First-principles data

Ce2 In1 K2 S6 (space group C2/m) was studied in r2SCAN+rVV10, where its density of states at the Fermi energy equals 0.94 per eV per atom.

Within r2SCAN meta-GGA, Ag1 Ba1 Ca1 (space group P21/c) is found to have a cell volume per atom of 38.1 Å3/atom.

Ru4 Zn3 (space group I4/mmm) was studied in r2SCAN meta-GGA, where its ruthenium 4d occupation number per atom equals 7.4, its mean energy of the filled ruthenium 4d states measured from the Fermi level equals -3.05 eV, its zinc 3d occupation number per atom equals 10 and its mean energy of the filled zinc 3d states measured from the Fermi level equals -7.63 eV.

γ-Y2Si2O7 (space group P21/c) was studied in r2SCAN meta-GGA, where its energy offset between the first and second valence bands equals 0.00 eV.

Y3ScSb2 (space group Immm) was studied in r2SCAN meta-GGA, where its average spin moment per Sc atom including induced moments equals 1.47 μB.

Mg2Pd9Sb (space group P4/mmm) was studied in r2SCAN meta-GGA, where its unscreened Drude ħω_p equals 4.08 eV, its LSPR quality factor −ε′/ε″ (λ = 633 nm) equals 0.29, its αs (opaque sample) equals 35 %, its fraction of daylight transmitted by a 10-nm-thick film equals 20 %, its hyperbolic bandwidth equals 0.00 eV and its average interband ε₂ between 800 and 2500 nm equals 46.

IrBiP (space group P21/c) was studied in r2SCAN meta-GGA, where its phosphorus 3p occupation number per atom equals 3.5 and its occupied P 3p band centre relative to the VBM equals -4.35 eV.

LaMg3Rh8 (space group R3m) was studied in r2SCAN meta-GGA, where its imaginary part of the dielectric constant due to interband transitions at 3 eV equals 12 and its imaginary part of the dielectric constant due to interband transitions at 5 eV equals 7.2.

F2 In1 O1 W1 (space group P4/mmm) was studied in r2SCAN+U shifted to the HSE06 gap, where its theoretical E_onset − Eg equals 1.50 eV, its optical absorption edge at 10 μm⁻¹ (direct transitions only) equals 2.61 eV, its absorption coefficient at 589 nm from direct transitions equals 2.7 per μm and its ideal PCE at 0.5 μm absorber thickness (direct transitions only) equals 2.0 %.

Within r2SCAN meta-GGA, Cu1 Pt3 Zn1 (space group C2/c) is found to have a reflectance at 450 nm of 59 %, a reflectance at 550 nm of 62 %, a reflectance at 633 nm of 63 % and a reflectance at 650 nm of 64 %.

C8H34Al2N6O16P4 (space group P-1) was studied in r2SCAN+rVV10, where its effective mass of electrons equals 1.30 m_0.

Within r2SCAN meta-GGA, Au4 Ge3 Sb1 Sr2 (space group P-4m2) is found to have a ratio of absorption cross-section to particle volume for a small sphere suspended in water at wavelengths of 400 to 700 nm of 20 μm²/μm³ and a ratio of absorption cross-section to particle volume for a small sphere suspended in water at wavelengths of 700 to 1350 nm of 7.1 μm²/μm³.

I1 S1 Sr1 (space group C2/m) was studied in r2SCAN+rVV10, where its effective hole mass for density of states calculations equals 4.0 m_0, its VB effective density of states at 300 K equals 2e+20 cm^-3 and its energy offset between the first and second valence bands equals 0.07 eV.

Within r2SCAN+rVV10 shifted to the HSE06 gap, C15H19NO2S (space group P-1) is found to have a static refractive index n(0) of 1.75, an ε∞ of 3.08, an optical constant n at 589 nm of 1.81, a zero-frequency electronic birefringence Δn(0) of 0.233, a Δn(589 nm) of 0.285 and an optical absorption edge at 1 μm⁻¹ (direct transitions only) of 2.60 eV.

ordered BaAg2Sn1.5Ge0.5 (space group P-4m2) was studied in r2SCAN meta-GGA, where its imaginary part of the dielectric constant due to interband transitions at 0.5 eV equals 60, its imaginary part of the dielectric constant due to interband transitions at 0.75 eV equals 33, its imaginary part of the dielectric constant due to interband transitions at 1 eV equals 28, its imaginary part of the dielectric constant due to interband transitions at 1.25 eV equals 16, its imaginary part of the dielectric constant due to interband transitions at 1.5 eV equals 14 and its imaginary part of the dielectric constant due to interband transitions at 2 eV equals 7.5.

Within r2SCAN meta-GGA, V3Rh (space group Cmcm) is found to have a Drude plasma frequency of 3.78 eV, an rms Fermi velocity ⟨v_F²⟩^(1/2) of 3.54 ×10⁵ m/s, a ρ0λ product of 13.2 ×10⁻¹⁶ Ω m², a ħω_p,min of 3.51 eV, a largest principal value of ωp of 3.93 eV and a resistivity–mean free path product along the best axis of 12.2 ×10⁻¹⁶ Ω m².